r2SCAN predicts that a Ga atom (bonded to 4 O; 3.77 Å from the defect) at an O vacancy (charge +2; the missing O was bonded to 2 Ga and 2 Zn; nearest metals Ga at 1.8 Å, Ga at 2.0 Å, Zn at 2.1 Å, Zn at 2.6 Å and Zn at 3.4 Å) in amorphous gallium-zinc oxide (1:1 Ga:Zn) (remark: not checked against measurements; a learned potential made the glass; without the cell's charged background, about 0.2 eV higher per unit of positive charge; with the core hole its sign may differ) has an initial-state chemical shift of the Ga 1s binding energy from its mean in the defect-free film of 0.24 eV and an initial-state contribution to the Ga 1s binding energy shift, referenced to the same atom with no defect present of 0.32 eV.
r2SCAN gives a Ga atom (bonded to 4 O; 3.92 Å from the defect) at an O vacancy holding one H (charge +1; as H on metal; the missing O was bonded to 1 Ga and 3 Zn; nearest metals Ga at 1.8 Å, Zn at 2.3 Å, Zn at 2.4 Å, Zn at 2.5 Å and Zn at 3.6 Å) in amorphous Ga-Zn oxide (Ga:Zn = 1:2) (remark: not checked against measurements; a learned potential made the glass; without the cell's charged background, about 0.2 eV higher per unit of positive charge; with the core hole its sign may differ) an initial-state chemical shift of the Ga 1s binding energy from its mean in the defect-free film of 0.23 eV and an initial-state contribution to the Ga 1s binding energy shift, referenced to the same atom with no defect present of -0.07 eV.
r2SCAN gives a Ga atom (bonded to 4 O; 2.92 Å from the defect) at an O vacancy holding two H (charge +2; as one H on metal and a hydroxyl; the missing O was bonded to 1 In, 1 Ga and 1 Zn; nearest metals Ga at 2.0 Å, In at 2.2 Å, Zn at 2.2 Å, Ga at 3.2 Å and Ga at 3.8 Å) in amorphous In-Ga-Zn oxide (In:Ga:Zn = 1:4:1) (remark: not checked against measurements; a learned potential made the glass; without the cell's charged background, about 0.2 eV higher per unit of positive charge; with the core hole its sign may differ) an initial-state chemical shift of the Ga 1s binding energy from its mean in the defect-free film of 0.00 eV and an initial-state contribution to the Ga 1s binding energy shift, referenced to the same atom with no defect present of 0.04 eV.
r2SCAN predicts that a Ga atom (neighbours O at 1.82, 1.82, 1.84 and 1.89 Å; nearest metal Ga at 3.15 Å) in amorphous indium-gallium oxide (1:5 In:Ga) (pristine structure from quench run 6) (remark: not checked against measurements; a learned potential made the glass) has an initial-state chemical shift of the Ga 1s binding energy from its mean in the defect-free film of 0.10 eV.
r2SCAN predicts that a Ga atom (bonded to 4 O; 3.28 Å from the defect) at an O vacancy (charge +2; the missing O was bonded to 2 Ga and 1 Zn; nearest metals Zn at 1.8 Å, Ga at 2.1 Å, Ga at 2.6 Å, Zn at 3.0 Å and Ga at 3.3 Å) in amorphous gallium-zinc oxide (2:1 Ga:Zn) (remark: not checked against measurements; a learned potential made the glass; without the cell's charged background, about 0.2 eV higher per unit of positive charge; with the core hole its sign may differ) has an initial-state chemical shift of the Ga 1s binding energy from its mean in the defect-free film of 0.85 eV and an initial-state contribution to the Ga 1s binding energy shift, referenced to the same atom with no defect present of 0.53 eV.
r2SCAN gives a Ga atom (neighbours O at 1.89, 1.95, 1.95, 1.99 and 2.02 Å; nearest metal Ga at 2.92 Å; 1.82 Å from the defect) at an O vacancy (charge +2; the missing O was bonded to 3 Ga; nearest metals Ga at 1.8 Å, Ga at 1.9 Å, Ga at 2.6 Å, Ga at 3.2 Å and Ga at 3.3 Å) in amorphous Ga-Zn oxide (Ga:Zn = 5:1) (remark: not checked against measurements; a learned potential made the glass; includes a lasting rearrangement of the glass; without the cell's charged background, about 0.2 eV higher per unit of positive charge; with the core hole its sign may differ) an initial-state chemical shift of the Ga 1s binding energy from its mean in the defect-free film of 0.43 eV and an initial-state contribution to the Ga 1s binding energy shift, referenced to the same atom with no defect present of 0.58 eV.
r2SCAN gives a Ga atom (with a share of the trapped electrons; neighbours O at 1.87, 1.96 and 1.98 Å; nearest metal Ga at 2.68 Å; 1.61 Å from the defect) at an O vacancy (charge 0; the missing O was bonded to 3 Ga; nearest metals Ga at 1.6 Å, Ga at 1.8 Å, Ga at 2.1 Å, Ga at 3.1 Å and Ga at 3.3 Å) in amorphous Ga2O3 (a-Ga2O3) (remark: not checked against measurements; a learned potential made the glass; with the core hole its sign may differ) an initial-state chemical shift of the Ga 1s binding energy from its mean in the defect-free film of -0.20 eV and an initial-state contribution to the Ga 1s binding energy shift, referenced to the same atom with no defect present of -0.20 eV.
r2SCAN predicts that a Ga atom (neighbours O at 1.84, 2.00, 2.00 and 2.05 Å; H at 1.64 Å; nearest metal In at 3.29 Å; 1.64 Å from the defect) at an O vacancy with one H 3.3 Å away (charge -1; as H on metal; the missing O was bonded to 1 In and 2 Ga; the metals nearest to the vacant site are In at 1.5 Å, Ga at 1.7 Å, Ga at 2.7 Å, Ga at 3.5 Å and In at 3.7 Å) in amorphous In-Ga oxide (In:Ga = 1:1) (remark: not checked against measurements; a learned potential made the glass; metals trap two of the electrons, and in HSE06 such forms are almost never as stable as charge +1; without the cell's charged background, about 0.2 eV higher per unit of positive charge; with the core hole its sign may differ) has an initial-state chemical shift of the Ga 1s binding energy from its mean in the defect-free film of 0.36 eV and an initial-state contribution to the Ga 1s binding energy shift, referenced to the same atom with no defect present of -0.04 eV.
r2SCAN gives a Ga atom (bonded to 4 O; 3.19 Å from the defect) at interstitial H (charge -1; as a hydroxyl; nearest metals Zn at 2.1 Å, Zn at 2.3 Å, Zn at 2.4 Å, In at 2.5 Å and In at 2.7 Å) in amorphous In-Ga-Zn oxide (In:Ga:Zn = 2:1:3) (remark: not checked against measurements; a learned potential made the glass; the structure isn't a minimum in HSE06; metals trap two of the electrons, and in HSE06 such forms are almost never as stable as charge +1; includes a lasting rearrangement of the glass; without the cell's charged background, about 0.2 eV higher per unit of positive charge; with the core hole its sign may differ) an initial-state chemical shift of the Ga 1s binding energy from its mean in the defect-free film of -0.08 eV and an initial-state contribution to the Ga 1s binding energy shift, referenced to the same atom with no defect present of -0.13 eV.
r2SCAN gives a Ga atom (neighbours O at 1.84, 1.87, 1.89, 1.99 and 2.16 Å; nearest metal Ga at 2.86 Å) in amorphous indium-gallium oxide (2:1 In:Ga) (pristine structure from quench run 6) (remark: not checked against measurements; a learned potential made the glass) an initial-state chemical shift of the Ga 1s binding energy from its mean in the defect-free film of 0.04 eV.